K3NbO(HF2)F5 in C2/c by r2SCAN meta-GGA => D_calc 2.88 g/cm3, E_hull (compound itself excluded from the hull) 16 meV/atom, cohesive energy Ec 4.56 eV per atom
monoclinic B3 Fr1 O5 in C2/c, No. 15 by r2SCAN meta-GGA => total magnetic moment per atom 0.00 μB per atom
monoclinic MoO2Br2 (molybdenum dibromide dioxide) in Cc, No. 9 by r²SCAN+rVV10 with independent particles and HSE06's gap, where absorption reaches 1 per μm => photon energy at α = 1 × 10⁴ cm⁻¹ 2.30 eV
monoclinic Br1 Cl1 F4 Sb2 in Pm, No. 6 by r²SCAN+rVV10 => total magnetic moment per atom 0.00 μB per atom
Hg6(B3O6)(AsO4) in R3 by DFT (PBEsol) => D_calc 7.13 g/cm3
Zr4TiNb5Al2 in Pm by r2SCAN meta-GGA => volume 19.5 Å³ per atom
Pd6Pt9P2 in R-3, no spin by r2SCAN meta-GGA => formation enthalpy -0.21 eV per atom
cubic Mo3Sb7 (molybdenum antimonide) in Im-3m, No. 229 by r2SCAN meta-GGA => formation enthalpy 0.00 eV per atom